Computed values

According to DFT (PBEsol), the (111) surface plane of Fe3Ge (Pm-3m, No. 221) (6.2 Å film) has a surface energy of 1.86 J m-2. According to MACE-MPA-0 (machine-learned potential), the (110) surface plane of W4Ag (I4/mmm, No. 139) (4.6 Å film) has a surface energy of 2.19 J m-2. At the DFT (r2SCAN) level, the (010) surface plane of IrPt (Pmmn, No. 59) (5.8 Å film) (remark: doubtful: it includes the strain energy of another functional's geometry) shows a surface energy of 2.57 J m-2. At the SevenNet-0+D3(BJ) (machine-learned potential) level, the (11-20) surface plane of In2GaAlO6 (R-3, No. 148) (5.3 Å film) shows a surface energy of 0.99 J m-2. At the DFT (PBEsol) level, the (001) surface of SnGeO4 (P21/c) (4.9 Å film) shows a surface energy of 1.30 J m-2. According to DFT (PBE), the (10-10) surface plane of MoN (P63/mmc, No. 194) (5.0 Å film) has a surface energy of 1.81 J m-2. According to DFT (PBEsol), the (0001) surface plane of InGaO3 (R-3, No. 148) (9.4 Å film) has a surface energy of 1.17 J m-2. At the MACE-MPA-0+D3(BJ) (machine-learned potential) level, the (010) surface plane of Li3Ga2AlO6 (C2/m, No. 12) (8.6 Å film) shows a surface energy of 1.98 J m-2. According to DFT (r2SCAN), the (11-20) surface plane of delafossite CuInO2 (9.9 Å film) has a surface energy of 1.07 J m-2. At the DFT (PBEsol) level, the (11-20) surface plane of Sb2InP3 (P-6m2, No. 187) (4.6 Å film) shows a surface energy of 0.39 J m-2. According to DFT (PBE), the (100) surface of MgZnF4 (P-421m) (4.7 Å film) has a surface energy of 0.52 J m-2. In the lab, Zr (α (hcp), P63/mmc) shows a mean surface energy of 1.9 J/m². According to ADP (force field), the (0001) surface plane of ω-Zr (8.3 Å film) has a surface energy of 1.29 J m-2. At the PET-OMat-S+D3(BJ) (machine-learned potential) level, the (010) surface plane of In3AlGaAs5 (Cm, No. 8) (8.4 Å film) shows a surface energy of 0.72 J m-2. According to DFT (PBEsol), the (001) surface plane of C11b NbSi2 (I4/mmm, No. 139) (16.3 Å film) (remark: doubtful: it includes the strain energy of another functional's geometry) has a surface energy of 2.00 J m-2. At the r2SCAN+D3(BJ)-ATM level, the (010) surface plane of HfSiO4 (Cmmm, No. 65) (6.5 Å film) shows a surface energy of 1.30 J m-2. According to BLYP, the (010) surface plane of WMoGe2Si2 (Cmmm, No. 65) (16.2 Å film) (remark: doubtful: it includes the strain energy of another functional's geometry) has a surface energy of 0.80 J m-2. According to vdW-DF-cx, the (11-20) surface plane of Ga2NP (R3m, No. 160) (3.5 Å film) (remark: doubtful: it includes the strain energy of another functional's geometry) has a surface energy of 0.66 J m-2. According to optB88-vdW, the (100) surface plane of Ag2ZnSiSe4 (I-4, No. 82) (12.0 Å film) (remark: doubtful: it includes the strain energy of another functional's geometry) has a surface energy of 0.58 J m-2. According to PET-OMat-S (machine-learned potential), the (11-20) surface of alpha-Mg3Bi2 (P-3m1) (7.1 Å film) has a surface energy of 0.44 J m-2. According to MACE-MPA-0 (machine-learned potential), the (100) surface plane of Ga4AlPAs4 (Imm2, No. 44) (8.0 Å film) has a surface energy of 0.61 J m-2. At the DFT (PBEsol) level, the (001) surface plane of PtCu2Al2 (C2/m, No. 12) (13.4 Å film) (remark: doubtful: it includes the strain energy of another functional's geometry) shows a surface energy of 1.65 J m-2. At the LDA+SOC level, the (0001) surface plane of Mg3Au (P63/mmc, No. 194) (4.3 Å film) (remark: doubtful: it includes the strain energy of another functional's geometry) shows a surface energy of 0.97 J m-2. At the DFT-LDA level, the (010) surface plane of AgCuS (Cmcm, No. 63) (6.7 Å film) shows a surface energy of 0.55 J m-2. According to DFT (PBEsol), the (110) surface plane of rock-salt AlN (10.0 Å film) has a surface energy of 3.43 J m-2. According to optB88-vdW, the (111) surface plane of Cu3Au-type Pt3Zn (8.9 Å film) (remark: doubtful: it includes the strain energy of another functional's geometry) has a surface energy of 1.63 J m-2. According to DFT (PBE), the (110) surface plane of B1 LiH (18.3 Å film) has a surface energy of 0.81 J m-2. At the DFT-LDA level, the (11-20) surface of Hg2SeTe (P3m1) (9.1 Å film) (remark: doubtful: it includes the strain energy of another functional's geometry) shows a surface energy of 0.20 J m-2. According to PET-OMAD-S (machine-learned potential), the (10-10) surface plane of MoSiC2 (P63mc, No. 186) (10.7 Å film) has a surface energy of 1.72 J m-2. At the DFT (PBEsol) level, the (110) surface plane of tetragonal GeS2 (I-42d, No. 122) (9.8 Å film) shows a surface energy of 0.60 J m-2. According to DFT (r2SCAN), the (100) surface plane of Al5PAs4 (Imm2, No. 44) (8.0 Å film) (remark: doubtful: it includes the strain energy of another functional's geometry) has a surface energy of 0.88 J m-2. At the DFT (PBEsol) level, the (010) surface plane of Ta2WCN2 (Amm2, No. 38) (8.8 Å film) shows a surface energy of 3.58 J m-2. According to PET-OMat-S (machine-learned potential), the (100) surface plane of TiNiGe (Pnma, No. 62) (9.2 Å film) has a surface energy of 1.95 J m-2.